DFT results

## the reaction SiH3OCH(CH2N(CH3)2)(CH3)* → dmap* + SiH3* on Ni/Si-terminated NiSi(111), dmap: 1-dimethylamino-2-propoxide
harmonic transition-state theory on rev-vdW-DF2 results
remark: this method missed its lab check on barriers; the path may rise further; it probably has a faster way to split; only an estimate, as no saddle converged
log10 k_fwd (s⁻¹) at 200 °C: 6.1
log10 k_fwd (s⁻¹) at 300 °C: 7.0
log10 k_fwd (s⁻¹) at 400 °C: 7.6
common logarithm of the rate constant of the back reaction in s⁻¹ per site, at 300 °C and unit coverages: -3.3
log10 of the reaction probability per gas-surface collision at 300 °C: -1.7

## a free-standing (001) film of 8 cation layers cut from non-polar orthorhombic (Pbcn) HfO2, indexed on a 4.9 × 5.7 × 5.2 Å cell, bare
r2SCAN+rVV10 results
remark: not checked against measurements
surface stress along the 4.90 Å cell edge (tensile positive): 1.26 N/m
surface stress component perpendicular to the 4.90 Å axis (positive in tension): -1.06 N/m
absolute in-plane shear surface stress parallel to the 4.90 Å cell edge: 0.01 N/m

## pyridine adsorbed on bare Ge(100), with buckled dimers (p(2×2)), coverage 0.78 × 10¹⁴ cm⁻², molecular state
r2SCAN+rVV10 results
remark: this method missed its lab check
adsorption energy, defined as E(adsorbate/surface) − E(surface) − E(free adsorbate): -1.55 eV

## the reaction Si3H8* + Cl* → SiH3SiH2SiH2* + HCl* on Ru/Si-terminated CsCl-type RuSi(110)
harmonic transition-state theory on rev-vdW-DF2 results
remark: this method missed its lab check on barriers; an adsorbate has partly split
common logarithm of the rate constant of the forward reaction in s⁻¹ per site, at 200 °C and unit coverages: 1.2
common logarithm of the rate constant of the forward reaction in s⁻¹ per site, at 300 °C and unit coverages: 3.1
common logarithm of the rate constant of the forward reaction in s⁻¹ per site, at 400 °C and unit coverages: 4.5
common logarithm of the rate constant of the back reaction in s⁻¹ per site, at 300 °C and unit coverages: 9.7

## bare TiN(100) slab, reaction ZnEt2 → C4H9Zn* + H* (by C-H scission, on the surface's metal atoms; ZnEt2 = diethylzinc), at a gas pressure of 10 Pa, in a 1.16 nm² simulation cell
transition-state theory on rev-vdW-DF2//r2SCAN+rVV10 results
remark: this method missed its lab check on sticking probabilities; assumes that the H is carried off
log₁₀ of the net reaction rate per surface site (s⁻¹) at 150 °C, side reactions ignored: -9.7
log₁₀ of the net reaction rate per surface site (s⁻¹) at 250 °C, side reactions ignored: -8.0
log₁₀ of the net reaction rate per surface site (s⁻¹) at 350 °C, side reactions ignored: -6.8
log₁₀ of the net reaction rate per surface site (s⁻¹) at 450 °C, side reactions ignored: -5.9

## monoclinic ZrO2, germanium replacing zirconium complexed with interstitial oxygen (Ge_Zr–O_i), charge +2, on the O site with 3 Zr at 2.05 to 2.16 Å, atom: Ge with 5 O at 1.81 to 2.00 Å, part of the defect
r²SCAN results
ground-state Bader charge of Ge: 2.46 e

## LuRh3B2 [P6/mmm]
RPBE results
remark: not checked against measurements
electron-phonon coupling constant λ: 0.825
a-axis transport EPC constant: 0.697
c-axis transport electron–phonon coupling constant: 0.997
ω_log: 11.1 meV

## a-In-Ga-O (In:Ga = 1:1) containing an H_i defect, number of atoms: 180, sample index: 2, Fermi level: CBM, reference: ½H2
HISS results
remark: a learned potential made the glass; not checked against measurements
E_f at the most stable site (q = +1): -0.92 eV
defect formation energy at the lowest-energy site (q = -1, only the hydride counted for q = -1): 0.73 eV

## gas-phase reaction W(CO)5(PEt3) → W(CO)5 + PEt3
CCSD(T)//PBE0-D3(BJ) results
BDE_298: 232.6 kJ mol⁻¹

## polar orthorhombic (Pca21) Hf0.5Zr0.5O2 with In on 12.5% of the cation sites and Nb on 12.5% of the cation sites, stress-free, one quasi-random Hf12Zr12In4Nb4O64 cell, single domain, axis 1 the long one and 3 along the polarization as counted from fluorite
r2SCAN+rVV10 results
remark: not checked against measurements
elastic constant C11: 325 GPa
elastic constant C22: 377 GPa
elastic constant C33: 366 GPa
elastic constant C23: 124 GPa
elastic constant C13: 90 GPa
elastic constant C12: 127 GPa

## clean Ir(111), inhibitor layer of aniline (bound by aniline → aniline*), 1.59 nm² periodic slab, molecular surface concentration 0.6 nm⁻²
transition-state theory on optB88-vdW//r2SCAN+rVV10 results
remark: r2SCAN+rVV10 missed its lab check on layers' densities and losses
lg(k_des/s⁻¹), molecular desorption, T = 150 °C: -5.3
lg(k_des/s⁻¹), molecular desorption, T = 250 °C: -0.4
lg(k_des/s⁻¹), molecular desorption, T = 350 °C: 3.0
lg(k_des/s⁻¹), molecular desorption, T = 450 °C: 5.4

## 2H-WS2 [P63/mmc], Sc on W's site
G0W0 from r2SCAN + r2SCAN+rVV10 relaxation energies results
remark: less sure for a partly filled d or f shell; a charge may not be stable; an unsure finite-size correction; a doubtful quasiparticle; not converged with the cell's size; not checked against measurements
ε(-3/-2) − Ev: 1.70 eV

## 3C-SiC [F-43m], oxygen replacing carbon complexed with a silicon vacancy defect (O_C–Vac_Si), 3C polytype, charge +1, spin 3/2, about C3v symmetry, nucleus: C with 3 Si at 1.84 to 1.85 Å, with the most spin, mean of 3 alike
PBEsol on HSE06 geometries results
remark: a state with opposed spins is lower; not HSE06's ground state
isotropic HFCC for ¹³C: 28.2 MHz
dipolar ¹³C hyperfine coupling constant T (A∥ = a_iso + 2T): 18.9 MHz
atomic spin population (Voronoi partitioning): 0.684 electrons

## PO adsorbate on Mo(321)
optB88-vdW//rev-vdW-DF2 results
remark: the same calculation in rev-vdW-DF2 missed its lab check
ΔE_form with H2O, PH3 and H2 gases as the energy reference: -3.00 eV

## gaseous n-C6H14, name: hexane
binary-encounter-Bethe (BEB) theory on Hartree-Fock orbitals with an ωB97M-V threshold results
maximum total electron-impact ionization cross section: 16.2 Å²

## OH-terminated amorphous Al2O3 (7.2 OH nm⁻²), reaction [C2H5O]* + MoO2Cl2 → Cl* + [C2H5O]MoO2Cl at a full inhibitor layer of ethanol (bound by EtOH + OH* → C2H5O* + H2O; 5.4 per nm²), at a gas pressure of 10 Pa, in a 1.11 nm² simulation cell
transition-state theory on rev-vdW-DF2//r2SCAN+rVV10 results
remark: not checked against measurements; an unconfirmed saddle; one patch of a glass that a learned potential made; the separated products may be too high; the slab has a lower form; with estimated vibrations
log₁₀ of the net reaction rate per surface site (s⁻¹) at 250 °C, side reactions ignored: 2.7
log₁₀ of the net reaction rate per surface site (s⁻¹) at 400 °C, side reactions ignored: 1.8
log₁₀ of the net reaction rate per surface site (s⁻¹) at 550 °C, side reactions ignored: 1.3

## amorphous mixed oxide of indium, gallium and zinc in the atomic proportions 1:1:2, O atom (bonded to 3 Zn; 2.76 Å from the defect) at interstitial H (charge +1; as a hydroxyl; nearest metals Zn at 2.3 Å, In at 2.5 Å, Zn at 2.6 Å, In at 2.7 Å and Zn at 3.2 Å)
r²SCAN results
remark: such values missed their lab check; a learned potential made the glass
¹⁷O quadrupole coupling C_Q (eQV_zz/h): 4.04 MHz
asymmetry parameter of the nuclear quadrupole interaction: 0.04

## a-In-Zn-O (cation ratio In:Zn = 1:1), O atom (bonded to 2 In and 2 Zn; 3.98 Å from the defect) at interstitial H (charge -1; as H on metal; nearest metals In at 2.0 Å, In at 2.0 Å, Zn at 2.8 Å, In at 2.9 Å and In at 3.8 Å)
r²SCAN results
remark: not checked against measurements; a learned potential made the glass; usually not the lowest form at this charge; without the cell's charged background, about 0.2 eV higher per unit of positive charge; with the core hole its sign may differ
O 1s BE shift (initial state only) vs. mean O BE of the defect-free film: -0.02 eV
change in the atom's initial-state O 1s binding energy on introducing the defect: -0.30 eV

## amorphous Si3N4 with surface densities of 4.3 NH2 and 4.3 NH per nm², RuO4 adsorbed on a full inhibitor layer of benzotriazole (bound by benzotriazole + NH2* → C6H4N3* + NH3; 3.4 per nm²), supercell area of 1.16 nm²
transition-state theory on HSE06-D3(BJ)//r2SCAN+rVV10 results
remark: not checked against measurements; one patch of a glass that a learned potential made; the slab has a lower form; with estimated vibrations
activation energy for molecular desorption from the Arrhenius equation at 250 °C: 0.53 eV
lg(k_des/s⁻¹), molecular desorption, T = 150 °C: 9.1
lg(k_des/s⁻¹), molecular desorption, T = 250 °C: 10.3
lg(k_des/s⁻¹), molecular desorption, T = 350 °C: 11.1

## monoclinic (P21/c) Hf0.5Zr0.5O2 with Ga on 18.8% of the cation sites and compensating vacancies on 4.69% of the O sites, stress-free, one quasi-random Hf13Zr13Ga6O61 cell
r2SCAN+rVV10 results
remark: the cell is held, and may deform if free
effective polar phonon frequency ω_eff: 309 cm⁻¹

## threefold-coordinated Ga atom with one dangling bond and three N neighbours, near the interface between SiO2 and the polar faces of GaN, 0.7 Å into the GaN from interface 1, the Ga face, (0001), of GaN against SiO2, total charge 0, reaction: Ga• + NH3 → Ga-NH2 + H
r²SCAN results
remark: one path at one site in one model; the released atom ends up bonded, not free; not checked against measurements
forward reaction barrier: 1.28 eV
back-reaction barrier, Eb,rev: 0.06 eV
ΔE_rxn: 1.22 eV

## Al [Fm-3m], (775) surface, unreconstructed, vicinal to (111)
RPBE on rescaled PBEsol geometries results
remark: not checked against measurements
work function φ: 3.99 eV
measured: Al (fcc, Fm-3m): work function 4.3 eV

## Mo adatom on a freestanding 2H-MoTe2 monolayer
rev-vdW-DF2 results
remark: the same atoms are lower as another defect; its spin or shape changed in this method; such values missed their lab check
ε(-1/0) − Ev: 1.33 eV
Ec − ε(-1/0): -0.23 eV
CTL (0/-1) w.r.t. vacuum: -3.75 eV

## F adsorbed on clean NiAl(110), coverage 26.0 nm⁻², removal of one surface atom as AlF3(g), cell area 0.92 nm²
r2SCAN+rVV10 results
remark: not checked against measurements; a rebuilt layer, which a real surface needn't reach; an upper bound
energy cost of removal at the easiest site found, with any ligands abstracted from the surface: 3.45 eV

## amorphous InGaZnO4 (cooled at 270 K/ps), In atom (with a share of the trapped electrons; neighbours O at 2.05, 2.12, 2.17 and 2.18 Å; nearest metal In at 3.05 Å; 4.28 Å from the defect) at interstitial H (charge -1; as a hydroxyl; nearest metals Zn at 2.3 Å, In at 2.5 Å, In at 2.6 Å, In at 2.7 Å and In at 2.9 Å)
HSE06 ΔSCF on r2SCAN geometries results
remark: not checked against measurements; a learned potential made the glass; metals trap two of the electrons, and in HSE06 such forms are almost never as stable as charge +1; without the cell's charged background, about 0.2 eV higher per unit of positive charge
ΔEB(In 3d) with respect to the pristine-film In average: -0.37 eV

## hydroxylated MgO(111), with 13.1 bridging OH per nm², reaction O-H* + SiMe3(NMe2) → O-SiMe3* + HNMe2 (first ligand exchange), 0.91 nm² cell
r2SCAN+rVV10 results
remark: not checked against measurements; other bonds change too
E(separated products) − E(separated reactants): -0.84 eV
reaction energy ΔE, separated reactants → adsorbed products (before desorption): -1.36 eV
desorption energy E_des (gaseous product): 0.53 eV

## Rh2Si [Pnma], (001) surface plane, outer planes as cut: Si/Rh/Rh/Si at depths of 0.0/0.7/1.5/2.1 Å, axes: 5.5 × 3.9 × 7.4 Å
RPBE//rev-vdW-DF2 results
remark: not checked against measurements
work function φ: 4.65 eV

## isolated neutral Ti–Mo diatomic system, lowest electronic state found, positive when Mo carries the partial positive charge
scalar-relativistic r2SCAN results
dipole moment with the atoms 2 Å apart: -0.60 D

## otherwise bare GaN(10-10) surface under −3.0% biaxial strain, reaction NH3(g) + CH3* → NH2* + CH4(g) (exchange with a surface group; the molecule's H atom bonds to the surface group's C atom, and the rest of the molecule stays on the surface) at a surface Ga atom, next to an H-covered N atom, in-plane cell area 1.24 nm²
transition-state theory on rev-vdW-DF2//r2SCAN+rVV10 results
remark: not checked against measurements
log10(rate/s⁻¹) per free site from the gas at 1 Torr, 700 °C: 2.2
log10(rate/s⁻¹) per free site from the gas at 1 Torr, 900 °C: 2.2
log10(rate/s⁻¹) per free site from the gas at 1 Torr, 1100 °C: 2.3
log₁₀ of the first-order rate constant for reaction from the adsorbed state, in s⁻¹, at 700 °C: 5.6
log₁₀ of the first-order rate constant for reaction from the adsorbed state, in s⁻¹, at 900 °C: 6.9
log₁₀ of the first-order rate constant for reaction from the adsorbed state, in s⁻¹, at 1100 °C: 7.9

## TiSi2 [Cmcm], migration of the hydrogen interstitial
r²SCAN results
remark: not checked against measurements
activation energy for migration in the (010) plane neglecting zero-point energy: 0.30 eV
migration energy Em within the (010) plane including zero-point energy: 0.25 eV

## loss of one Br atom from adsorbed TaBr3 to the surface, forming TaBr2* and Br*, on Al-terminated Al3Ta(110)
r2SCAN+rVV10//rev-vdW-DF2 results
remark: the same calculation in rev-vdW-DF2 missed its lab check
activation energy from the adsorbed reactant: 0.33 eV

## the gas-phase dissociative electron attachment e⁻ + BBr → B⁻ + Br
PBE0-D3(BJ)//ωB97X-D3(BJ) results
remark: not checked against measurements
reaction threshold energy from thermochemistry at 0 K: 3.95 eV